{"formula": "near-interface dangling-bond defect on a C atom bonded to three Si atoms, in SiO2 on the polar (0001)/(000-1) surfaces of 4H-SiC", "case": "0.8 Å into the 4H-SiC from interface 2, the C face, (000-1), of 4H-SiC against SiO2, total charge 0, reaction: C• + H2 → C-H + H", "xc": "r2SCAN+rVV10", "remark": "one path at one site in one model; the H2 is bound to the site; the released atom ends up bonded, not free; the start is hardly a minimum; the same calculation in HSE06 missed its lab check", "initial-state energy relative to the isolated neutral dangling bond and gas-phase H2 [eV]": 0.99}